DFT results

Zn4MgLa [P6/mmm, No. 191] was studied in r²SCAN (remark: metallic, and in good metals electrons carry most of the heat), where its bulk over shear modulus equals 1.60, its longitudinal sound speed equals 4.57 km/s, its transverse sound speed equals 2.67 km/s, its mean sound speed equals 2.96 km/s, its Debye temperature equals 326 K and its minimum lattice thermal conductivity equals 0.75 W/(m K).